DFT results

compound & symmetry & system & theory & remark & ΔH$_{f}$ [eV/atom] \\
\hline
CaMgP$_{4}$Sn$_{2}$ & I$\bar{4}$ & - & WC & doubtful: it includes the strain energy of another functional's geometry & -0.36 \\
Ir$_{2}$NbTiY & I$\bar{4}$m2 & - & LAK & doubtful: it includes the strain energy of another functional's geometry & -0.88 \\
Co$_{2}$SSe$_{2}$ & R$\bar{3}$m & - & rev-vdW-DF2 & - & -0.28 \\
Ga$_{2}$Mn & P4/mmm & - & PBEsol & - & -0.19 \\
FeMnNi$_{9}$Pd & P4mm & - & WC & doubtful: it includes the strain energy of another functional's geometry & -0.05 \\
Sr2Zr3O8 & C2/m & - & PBEsol & - & -3.40 \\
GeLa$_{2}$SiZn$_{6}$ & Amm2 & - & PET-OMat-S (machine-learned potential) & - & -0.48 \\
La$_{4}$SbScSe$_{2}$ & P2/m & - & SevenNet-l3i5 (machine-learned potential) & doubtful: it relaxed to a cell whose proportions differ from the given one's by over 8% & -1.10 \\
CeIn2 & Cmmm & - & SevenNet-l3i5 (machine-learned potential) & - & -0.37 \\
Ru4Co & Immm & - & PET-OMat-S (machine-learned potential) & - & 0.14 \\
Bi$_{2}$CoCu$_{4}$Pt$_{5}$ & Cm & - & LDA & doubtful: it includes the strain energy of another functional's geometry & 0.09 \\
As$_{5}$B$_{2}$Ga$_{3}$ & Imm2 & - & PBEsol & - & -0.08 \\
CW$_{3}$ & Pnma & - & PET-OMat-S (machine-learned potential) & - & 0.17 \\
Au$_{2}$CoNi$_{3}$Sn$_{8}$ & Pm & - & PBEsol & - & -0.25 \\
S$_{2}$Se$_{2}$Te$_{2}$W$_{3}$ & P3m1 & P3m1 ordering, 4% unlike pairs & PET-OMAD-S+D3(BJ) (machine-learned potential) & - & -0.49 \\
RbCaCO3F & P-6m2 & - & r2SCAN & - & -2.62 \\